First-principles data

SCAN predicts that zinc-blende ZnS (space group F-43m) has a formation energy per atom of -1.0 eV atom⁻¹. Experimentally, it has a formation enthalpy of -206 kJ/mol (sphalerite, 298 K). vdW-DF2 predicts that Y-124 (Ba2YCu4O8) has a formation energy per atom of -2.0 eV atom⁻¹.